When Li2RhAl (space group F-43m) (r2SCAN structure) is calculated with HSE06, the ballistic conductance per unit area across the (001) plane is 0.819 ×10¹⁵ S/m², the ballistic conductance per unit area across the (110) plane is 0.770 ×10¹⁵ S/m² and the ballistic conductance per unit area across the (111) plane is 0.779 ×10¹⁵ S/m². When PdBa₂ (space group Pnma, #62) (r2SCAN-relaxed structure, b < a < c) is calculated with HSE06, the ballistic conductance per unit area across the (111) plane is 0.224 ×10¹⁵ S/m². We ran HSE06 on Os₂LuSi₂ (space group I4/mmm, #139) (r2SCAN-optimized geometry) and found that its ballistic conductance per unit area across the (001) plane is 0.668 ×10¹⁵ S/m², its ballistic conductance per unit area across the (100) plane is 0.541 ×10¹⁵ S/m², its ballistic conductance per unit area across the (110) plane is 0.502 ×10¹⁵ S/m², its ballistic conductance per unit area across the (101) plane is 0.570 ×10¹⁵ S/m² and its ballistic conductance per unit area across the (111) plane is 0.514 ×10¹⁵ S/m². We ran RPBE on rock salt zirconium monophosphide (remark: not checked against measurements) and found that its ballistic conductance per unit area across the (001) plane is 0.683 ×10¹⁵ S/m², its ballistic conductance per unit area across the (110) plane is 0.781 ×10¹⁵ S/m², its ballistic conductance per unit area across the (111) plane is 0.827 ×10¹⁵ S/m² and its ⟨G/A⟩ in the ballistic limit, averaged over all plane normals is 0.776 ×10¹⁵ S/m². We ran r²SCAN+SOC on TlPd₂Li (space group I4/mmm, #139) (r2SCAN-optimized geometry) and found that its ballistic conductance per unit area across the (001) plane is 0.828 ×10¹⁵ S/m², its ballistic conductance per unit area across the (100) plane is 0.447 ×10¹⁵ S/m², its ballistic conductance per unit area across the (110) plane is 0.512 ×10¹⁵ S/m², its ballistic conductance per unit area across the (101) plane is 0.570 ×10¹⁵ S/m² and its ballistic conductance per unit area across the (111) plane is 0.542 ×10¹⁵ S/m². We ran r²SCAN+SOC on NiYGe₂ (space group Cmcm, #63) (r²SCAN geometry, a < c < b setting) and found that its ballistic conductance per unit area across the (001) plane is 0.563 ×10¹⁵ S/m², its ballistic conductance per unit area across the (100) plane is 0.545 ×10¹⁵ S/m², its ballistic conductance per unit area across the (010) plane is 0.375 ×10¹⁵ S/m², its ballistic conductance per unit area across the (110) plane is 0.541 ×10¹⁵ S/m², its ballistic conductance per unit area across the (101) plane is 0.545 ×10¹⁵ S/m² and its ballistic conductance per unit area across the (011) plane is 0.557 ×10¹⁵ S/m². When FeB-type YNi (space group Pnma) (r2SCAN structure, axes b < c < a) is calculated with r²SCAN+SOC, the ballistic conductance per unit area across the (001) plane is 0.352 ×10¹⁵ S/m², the ballistic conductance per unit area across the (100) plane is 0.495 ×10¹⁵ S/m², the ballistic conductance per unit area across the (010) plane is 0.554 ×10¹⁵ S/m², the ballistic conductance per unit area across the (110) plane is 0.570 ×10¹⁵ S/m², the ballistic conductance per unit area across the (101) plane is 0.424 ×10¹⁵ S/m² and the ballistic conductance per unit area across the (011) plane is 0.489 ×10¹⁵ S/m². When LaZnGa (space group P63/mmc) (r2SCAN structure) is calculated with PBEsol, the ballistic conductance per unit area across the (0001) plane is 0.171 ×10¹⁵ S/m², the ballistic conductance per unit area across the (10-10) plane is 0.274 ×10¹⁵ S/m², the ballistic conductance per unit area across the (11-20) plane is 0.283 ×10¹⁵ S/m² and the ballistic conductance per unit area across the (10-11) plane is 0.267 ×10¹⁵ S/m². When Re₃N (space group P-6m2, #187) is calculated with TASK (remark: not checked against measurements), the ballistic conductance per unit area across the (0001) plane is 0.983 ×10¹⁵ S/m², the ballistic conductance per unit area across the (10-10) plane is 0.725 ×10¹⁵ S/m², the ballistic conductance per unit area across the (11-20) plane is 0.737 ×10¹⁵ S/m², the ballistic conductance per unit area across the (10-11) plane is 0.814 ×10¹⁵ S/m² and the ⟨G/A⟩ in the ballistic limit, averaged over all plane normals is 0.879 ×10¹⁵ S/m². When ScHCl (space group R-3m, #166) (r2SCAN-optimized geometry) is calculated with LAK (remark: without dispersion, so weakly bound layers or chains may lie too far apart), the ballistic conductance per unit area across the (0001) plane is 0.00711 ×10¹⁵ S/m², the ballistic conductance per unit area across the (10-10) plane is 0.115 ×10¹⁵ S/m², the ballistic conductance per unit area across the (11-20) plane is 0.115 ×10¹⁵ S/m² and the ballistic conductance per unit area across the (10-11) plane is 0.114 ×10¹⁵ S/m². We ran HSE06 on HfCo2Si2 (space group I4/mmm) (r2SCAN structure) and found that its ballistic conductance per unit area across the (001) plane is 0.711 ×10¹⁵ S/m², its ballistic conductance per unit area across the (100) plane is 0.466 ×10¹⁵ S/m², its ballistic conductance per unit area across the (110) plane is 0.440 ×10¹⁵ S/m², its ballistic conductance per unit area across the (101) plane is 0.499 ×10¹⁵ S/m² and its ballistic conductance per unit area across the (111) plane is 0.473 ×10¹⁵ S/m². When Rh₃Te₈ (space group R-3, #148) (r2SCAN-optimized geometry) is calculated with r2SCAN (remark: without dispersion, so weakly bound layers or chains may lie too far apart), the ballistic conductance per unit area across the (0001) plane is 0.102 ×10¹⁵ S/m², the ballistic conductance per unit area across the (10-10) plane is 0.228 ×10¹⁵ S/m², the ballistic conductance per unit area across the (11-20) plane is 0.226 ×10¹⁵ S/m² and the ballistic conductance per unit area across the (10-11) plane is 0.197 ×10¹⁵ S/m².